{"compound": "single-layer MoS2 loaded with 2.9 nm⁻² of added F", "system": "recoil ejection of MoF3S from the surface, entire MoF3S fragment knocked perpendicularly away from the surface, initially held by 1 Mo–S bond with its Mo atom 1.57 Å lower than the highest atom, lateral cell area 1.40 nm², 0 K", "method": "r²SCAN molecular dynamics", "remark": "not checked against measurements", "residual outward E_trans of escaped MoF3S (est., E_recoil = 2.295 eV) [eV]": 0.09, "residual outward E_trans of escaped MoF3S (est., E_recoil = 2.387 eV) [eV]": 0.23, "residual outward E_trans of escaped MoF3S (est., E_recoil = 3.127 eV) [eV]": 0.92}